First-principles data

Neutral antisite Ni on the Ir sublattice in IrMgNi2O6 (R3) (supercell of 40 atoms) was studied in optB88-vdW (remark: doubtful), where its total magnetic moment per cell equals 5 Bohr magnetons and its maximum site-projected spin moment equals 0.886 Bohr magnetons.
A Fe atom occupying a Cu lattice site in Cu2LiSi (Fm-3m) (1/16 substitution) was studied in HSE (remark: doubtful), where its total magnetic moment per cell equals 3.079 Bohr magnetons.
An As atom occupying an O lattice site (next to 2 Ge and 1 Sn) in GeO4Sn (Cmmm) (1/16 substitution) was studied in r²SCAN, where its total magnetic moment per cell equals 1 Bohr magnetons and its maximum site-projected spin moment equals 0.456 Bohr magnetons.
A Pd atom occupying a Ni lattice site in wolframite-type nickel tungstate (12.5% Pd substitution) was studied in r²SCAN+rVV10 (remark: not the ground state), where its total magnetic moment per cell equals 12 Bohr magnetons and its maximum site-projected spin moment equals 1.671 Bohr magnetons.
Within MS-PBEl, a Na atom occupying a Ca lattice site in matlockite-type calcium hydride chloride (1/8 substitution) is found to have a total magnetic moment per cell of 1 Bohr magnetons and a maximum site-projected spin moment of 0.057 Bohr magnetons.
A Si atom occupying an Al lattice site (site 1 of 4) in Al4Cu5Ni (P3m1) (6.25% Si substitution) was studied in GGA-PBEsol (remark: doubtful), where its total magnetic moment per cell equals 0.657 Bohr magnetons.
Within HSE, Se substituting for At in K2LaO6At (Fm-3m) (1 in 4) is found to have a total magnetic moment per cell of 1 Bohr magnetons and a maximum site-projected spin moment of 0.146 Bohr magnetons.
Within HSE, a neutral O interstitial in MnCu4Sn (Cm) (36-atom cell) is found to have a total magnetic moment per cell of 0.266 Bohr magnetons and a maximum site-projected spin moment of 4.477 Bohr magnetons.
Within r²SCAN+D4, the neutral Cu vacancy in haydeeite (Cl2Cu3H6MgO6) (supercell of 36 atoms) (remark: doubtful: the moment doesn't fit the electron count, so bands are partly filled on this k-mesh) is found to have a total magnetic moment per cell of 3.377 Bohr magnetons and a maximum site-projected spin moment of 0.698 Bohr magnetons.
Within DFT-LDA, the neutral In vacancy (site 1 of 2) in CsI4In2K (P2/m) (supercell of 32 atoms) (remark: doubtful) is found to have a total magnetic moment per cell of 0.000 Bohr magnetons and a maximum site-projected spin moment of 0.000 Bohr magnetons.
A Se atom occupying a N lattice site (next to 2 P) in Mg2N3P (Cmc21) (1/18 substitution) was studied in GGA-PBEsol, where its total magnetic moment per cell equals 1 Bohr magnetons and its maximum site-projected spin moment equals 0.081 Bohr magnetons.
A neutral Pt vacancy (site 3 of 4) in CoPt9Ni2 (P4/mmm) (48-atom cell) was studied in GGA-PBEsol (remark: doubtful), where its total magnetic moment per cell equals 19.5 Bohr magnetons.